Calculated properties

ordered GaSb0.25As0.75 (space group P-43m) by CHGNet 0.3.0 (machine-learned potential) → energy of mixing from GaAs and GaSb in the F-43m structure 4.016 meV/atom